First-principles data

r²SCAN molecular dynamics gives the recoil ejection of MoO from the surface of O-doped ML MoS₂, 8.6 nm⁻² of O on S sites (E_kick = 18.8 eV away from the surface along its normal, on MoO as a whole incl. bridging ligands, single run, 3 Mo-S, 2 Mo-O and 2 O-Mo anchoring bonds, Mo 1.63 Å below the topmost atom, 1.40 nm² cell, 0 K) a Δz(MoO, t = 86.98 fs) of 3.56 angstrom, a Δz(MoO, t = 107.1 fs) of 4.05 angstrom, a Δz(MoO, t = 129.14 fs) of 4.53 angstrom, a Δz(MoO, t = 153.56 fs) of 5.03 angstrom, a Δz(MoO, t = 179.08 fs) of 5.53 angstrom and a Δz(MoO, t = 206.17 fs) of 6.04 angstrom.